First-principles data

GGA-PBEsol predicts that NbPd2 [Immm] has a volume of 15.3 Å³/atom. r2SCAN+D3(BJ)-ATM gives V(S)⁰ (next to 3 Cd and 1 Zn) in Cd3S2Te3Zn2 [Cm, No. 8] (30-atom cell, from the pure elements) a defect formation energy of 3.47 eV. PET-OMat-S (machine-learned potential) gives C40 tantalum digermanide a bulk modulus of 152 GPa. rev-vdW-DF2 gives a sheet of 4H-PbI2 [P63mc] (2 layers) an electron affinity of 4.05 eV. r²SCAN predicts that the (100) surface of BrCl6Cs2Cu [I4/mmm, No. 139] (15.0 Å film) has an ionization energy of 6.94 eV. GGA-PBEsol gives ScHfIr2 [I4/mmm] a volume of 16.6 Å³/atom. HSE gives N substituting for O (2-fold site) in NiV2O6 [Amm2] (16.7% N) a calculated gap between filled and empty levels of 1.409 eV, a net spin moment of the cell of 3 μB and a largest spin moment on one atom of 1.766 μB. GAM gives Ta5TiW6 [C2/m, No. 12] a density of states within about 0.4 eV of the Fermi level of 0.894 states/eV per atom. GGA-PBEsol gives a neutral Mg-on-Co antisite in Mg2CoH5 [P4/nmm] (32-atom cell) (remark: doubtful: the moment doesn't fit the electron count, so bands are partly filled on this k-mesh) a net spin moment of the cell of 0.556 μB and a largest spin moment on one atom of 0.133 μB. MACE-MPA-0 (machine-learned potential) predicts that HfZrRuSi2 [C2/m] has a shear modulus (Hill average) of 86.21 GPa, a Young's modulus (Hill average) of 219.5 GPa, a highest zone-centre vibration of the computed cell of 423.1 cm⁻¹, a Poisson's ratio (Hill average) of 0.273, a longitudinal speed of sound in a polycrystal of 5.715 km/s and a transverse speed of sound in a polycrystal of 3.192 km/s. HSE predicts that Mo substituting for Ti in L12 TiIr3 [Pm-3m] (1 in 8) has a density of states within about 0.4 eV of the Fermi level of 0.444 states/eV per atom. GGA-PBEsol gives F6MnPt [R-3, No. 148] (remark: not the ground state) a net moment of 0.62 μB/atom. HSE06@PBE gives NbO5Ta [P21/m, No. 11] a calculated smallest direct gap of 4.769 eV. HSE predicts that Cu3Au-type InNi3 has a density of states within about 0.4 eV of the Fermi level of 0.330 states/eV per atom, a spin polarisation near the Fermi level of -17.76 % and a largest spin moment on one atom of 0.570 μB. HSE12 predicts that Ti(Hf) in GaHfPdRu [I-4m2, No. 119] (1 in 8) has a density of states within about 0.4 eV of the Fermi level of 0.201 states/eV per atom. r²SCAN predicts that C(i)⁰ in AgAuPd2Sn4 [P-3m1, No. 164] (32-atom cell) has a largest shift of a host atom of 0.889 Å. GGA-PBEsol gives V(Te)⁰ (site 2 of 5) in CdMg4Te5 [R3m, No. 160] (30-atom cell, from the pure elements) a defect formation energy of 3.46 eV. LDA gives Sn(Si) (site 2 of 2) in BeMgP4Si2 [I-4, No. 82] (1 in 10) a calculated widest gap near the Fermi level of 1.238 eV and a calculated gap between filled and empty levels of 1.238 eV. GGA-PBEsol predicts that S(Se) in rock-salt cadmium(II) selenide (1 in 27) has a density of states within about 0.4 eV of the Fermi level of 0.283 states/eV per atom. r²SCAN predicts that As(N) in chalcopyrite-type CuN2P (1 in 20) (remark: doubtful: the cell isn't fully relaxed) has a substitution energy of 3.42 eV. r²SCAN predicts that the (11-20) surface of AlAsSeZn [R3m, No. 160] (4.0 Å film) has an electron affinity of 3.13 eV. HSE gives the (110) surface of elpasolite F6NaNiRb2 (11.8 Å film) a net moment of 0.10 μB/atom. GFN1-xTB (tight binding) predicts that Sb(Ti) in NiAs-type titanium(II) sulfide (1 in 18) has a density of states within about 0.4 eV of the Fermi level of 3.174 states/eV per atom. r2SCAN+D3(BJ) gives Br(Se) (next to 1 Hf and 2 Sn) in Hf2Se10Sn2Zr [P-1, No. 2] (1 in 20) a substitution energy of -0.94 eV. r2SCAN+D3(BJ)-ATM predicts that a neutral Br vacancy in a sheet of H3OBr (35-atom cell, from the pure elements) has a defect formation energy of 4.05 eV. GGA-PBEsol gives Nb(Zr) in Ir2Zr [I41/amd, No. 141] (1 in 8) a density of states within about 0.4 eV of the Fermi level of 0.567 states/eV per atom. r²SCAN predicts that Cr substituting for Fe (site 3 of 3) in ScFe12 [I4/mmm] (1 in 24) (remark: doubtful: it includes the strain energy of another functional's geometry) has a substitution energy of 0.09 eV. LDA gives the (110) surface of Al2CuNi [Fm-3m, No. 225] (6.2 Å film) (remark: doubtful: it includes the strain energy of another functional's geometry) a surface energy of 1.58 J/m2. GGA-PBEsol predicts that As(Si) (8-fold site) in Fe5Si3U [P4/mmm, No. 123] (1 in 12) (remark: doubtful) has a density of states within about 0.4 eV of the Fermi level of 1.077 states/eV per atom, a spin polarisation near the Fermi level of -31.62 %, a net spin moment of the cell of 10.59 μB and a largest spin moment on one atom of 2.314 μB. GGA-PBEsol predicts that the (110) surface of SeTeU [Pnma, No. 62] (3.7 Å film) has a mean distance to the nearest neighbour of 2.869 Å, a distance between the film's outermost nuclei of 3.879 Å and a shortest distance between two atoms of 2.774 Å. r²SCAN predicts that Cl(S) (site 2 of 2) in a sheet of CuNiS4 (1 in 24) has a density of states within about 0.4 eV of the Fermi level of 0.433 states/eV per atom. HSE06+D3(BJ) predicts that As(Se) (site 1 of 4) in Ga3In3S2Se4 [P3m1, No. 156] (1 in 12) has a calculated widest gap near the Fermi level of 1.202 eV and a calculated gap between filled and empty levels of 0.000 eV.